SnHfGeSiO8 [Pm]; DFT (LDA) (remark: doubtful: it includes the strain energy of another functional's geometry); energy of formation -2.6 eV per atom
SnRuSrBaO6 [I-4]; DFT (LDA); energy of formation -2.3 eV per atom
tantalum phosphide (TaP) [P-6m2]; DFT (r2SCAN) (remark: doubtful: it includes the strain energy of another functional's geometry); energy of formation -1.0 eV per atom
MoCoS2Se2 [Cm], nanosheet, layer count 1; DFT-PBE (remark: doubtful: it includes the strain energy of another functional's geometry); energy of formation -0.4 eV per atom
WHfO5 [Cc]; DFT-PBE (remark: doubtful: it includes the strain energy of another functional's geometry); energy of formation -2.7 eV per atom
MoTa3Se8 [Cm]; r²SCAN+D3(BJ); energy of formation -0.9 eV per atom
MnSiSb2 [P3m1]; MACE-MPA-0 (machine-learned potential) (remark: doubtful: it relaxed to a cell whose proportions differ from the given one's by over 8%); energy of formation 0.3 eV per atom
Ti2ZrN3 [Immm]; DFT-PBE; energy of formation -1.7 eV per atom